1. ZrLiNO (Pmmn, no. 59): LDA (remark: doubtful) hole effective mass (harmonic mean over directions) 0.466 m_0
2. Ga<sub>2</sub>Ag<sub>2</sub>Te<sub>3</sub>S (C2, no. 5): r²SCAN hole effective mass (harmonic mean over directions) 0.226 m_0, mixing energy relative to AgGaS<sub>2</sub> and AgGaTe<sub>2</sub> in the I-42d structure 21.62 meV atom⁻¹
3. BaPbF2Br2 (P4mm): r²SCAN (remark: doubtful) hole effective mass (harmonic mean over directions) 1.935 m_0
4. Zn<sub>4</sub>MgSe<sub>4</sub>Te (Imm2, no. 44): r²SCAN hole effective mass (harmonic mean over directions) 0.364 m_0
5. CuInSiSe4 (I-4): GGA-PBEsol hole effective mass (harmonic mean over directions) 0.311 m_0, G<sub>Hill</sub> 19.72 GPa, E<sub>Hill</sub> 50.46 GPa, elastic stiffness c11 58.07 GPa, elastic stiffness c12 21.06 GPa
6. Ga3Al4P6As (R3m): BEEF-vdW hole effective mass (harmonic mean over directions) 0.285 m_0
7. NaKO (R3m): TASK (remark: doubtful) hole effective mass (harmonic mean over directions) 5.227 m_0
8. Li2GeSe3 (Imm2): r²SCAN+SOC hole effective mass (harmonic mean over directions) 0.970 m_0
9. Hg<sub>2</sub>SiTe<sub>4</sub> (I-42m, no. 121): GLLB-SC hole effective mass (harmonic mean over directions) 0.201 m_0
10. AgScS<sub>2</sub> (R-3m, no. 166): TASK hole effective mass (harmonic mean over directions) 0.500 m_0
11. WLu<sub>2</sub>O<sub>6</sub> (I-42m, no. 121): r²SCAN (remark: doubtful) hole effective mass (harmonic mean over directions) 2.051 m_0
12. potassium diiodoaurate (P6<sub>3</sub>/mmc, no. 194): MS0 (remark: doubtful) hole effective mass (harmonic mean over directions) 1.506 m_0
13. Ba4SnSiO8 (Pm): GGA-PBEsol (remark: doubtful) hole effective mass (harmonic mean over directions) 4.314 m_0
14. Sn<sub>2</sub>GeSe<sub>2</sub>S (Cm, no. 8): HSE03 (remark: doubtful) hole effective mass (harmonic mean over directions) 0.179 m_0
15. B2NP (Pmc21): WC hole effective mass (harmonic mean over directions) 0.294 m_0
16. Pb2TeBrCl (C2/m): MS-B86bl hole effective mass (harmonic mean over directions) 0.905 m_0
17. ZnCa<sub>2</sub>O<sub>3</sub> (Pnma, no. 62): LDA (remark: doubtful) hole effective mass (harmonic mean over directions) 1.262 m_0
18. MgBaPH (P3m1, no. 156): mBEEF hole effective mass (harmonic mean over directions) 0.721 m_0
19. Fr<sub>5</sub>HBr<sub>4</sub> (I4/m, no. 87): r²SCAN (remark: doubtful) hole effective mass (harmonic mean over directions) 2.963 m_0
20. RaTe<sub>3</sub> (P-42<sub>1</sub>m, no. 113): PBEsol+SOC hole effective mass (harmonic mean over directions) 0.490 m_0, G<sub>Hill</sub> 20.01 GPa, E<sub>Hill</sub> 49.12 GPa, elastic stiffness c11 45.34 GPa, elastic stiffness c12 25.98 GPa, elastic stiffness c13 20.89 GPa
21. ZnAgRbS<sub>2</sub> (C2/c, no. 15): PBEsol+D3(BJ) hole effective mass (harmonic mean over directions) 0.381 m_0
22. Al<sub>3</sub>PAs<sub>2</sub> (Imm2, no. 44): GGA-PBEsol hole effective mass (harmonic mean over directions) 0.271 m_0, G<sub>Hill</sub> 41.47 GPa, E<sub>Hill</sub> 105.5 GPa, ν<sub>VRH</sub> 0.272, hardness (Vickers, empirical estimate) 6.262 GPa
23. Ba<sub>3</sub>OSe<sub>2</sub> (P-3m1, no. 164): GGA-PBEsol hole effective mass (harmonic mean over directions) 0.537 m_0, G<sub>Hill</sub> 17.74 GPa, E<sub>Hill</sub> 47.26 GPa, elastic stiffness c11 62.57 GPa, elastic stiffness c12 44.15 GPa
24. InCs<sub>3</sub>Cl<sub>6</sub> (R-3, no. 148): r²SCAN hole effective mass (harmonic mean over directions) 3.328 m_0, maximum zone-centre vibrational frequency of the computational cell 273.4 cm-1